We ran DFT (r2SCAN) on an extra B atom in amorphous Ta36Si14N50 (in one cell, at the highest saddle of the easiest endless path, with nearby atoms N 1.42, Si 1.94, Si 2.14, Ta 2.51, Ta 2.96 Å away, without zero-point energy) (remark: not checked against measurements; for H in metallic glasses such barriers are mostly above the measured ones; a learned potential made the glass) and found that its permeation activation energy of boron per atom, relative to α-rhombohedral B is 2.07 eV and its activation barrier for diffusion is 2.58 eV.

When an extra F atom in amorphous W36Si14N50 (mean over cells, without zero-point energy) is calculated with RPBE on rescaled r2SCAN geometries (remark: not checked against measurements; a cell of the glass isn't fully settled; the settled glass's own saddles weren't calculated, which makes the barrier unsure; an unconverged hop may be higher; for H in metallic glasses such barriers are mostly above the measured ones; a learned potential made the glass), the permeation activation energy E_P per atom with respect to F2 gas is -0.16 eV.